First-principles data

When WO₃ (tungsten trioxide) in Pnma (temperature: 300) is calculated with Boltzmann equation in r2SCAN+rVV10, the direction-averaged lattice thermal conductivity κ_L at 300 K from dispersion-corrected r2SCAN is 11.0 W/(m·K), the lattice contribution to the thermal conductivity along the least conducting axis at 300 K, calculated by solving the BTE with the r²SCAN functional is 2.50 W/(m·K), the anisotropy factor κ_lat(max)/κ_lat(min) at T = 300 K from the BTE with the r2SCAN meta-GGA is 6.52, the mean phonon Γ/ω at 300 K (r2SCAN BTE) is 2.03 % and the wave-like tunneling fraction of the lattice thermal conductivity at 300 K from the Boltzmann transport equation with r2SCAN is 3.21 %.
When wolframite-type scandium tantalate in P2/c is calculated with HSE, the calculated electronic band gap is 5.83 eV.
We ran r2SCAN, for one domain at 0 K on ZnO (zinc oxide) and found that its magnitude of d_33 along [001] is 11.9 pC/N.
When Sc3HfN3 in I-43m is calculated with r²SCAN, the shear modulus is 118 GPa and the Young modulus is 286 GPa.
We ran r2SCAN+rVV10 on Tl₂Hg₂ZnS₄ in Pbcn and found that its bulk modulus B_0 is 29 GPa.
We ran r²SCAN on La3S4 in I-43d and found that its r2SCAN resistivity of a square wire of width 8 nm at 300 K is 384.2 micro-ohm cm.
When Rb₃CuO₂ in P2₁/c (temperature: 300) is calculated with r2SCAN+U, the c-axis lattice thermal conductivity at 300 K from the Boltzmann transport equation with r2SCAN+U is 0.73 W/(m·K).
When CaTa₂N₄ in R3̄m is calculated with rev-vdW-DF2, the ΔH_f is -1.12 eV/atom.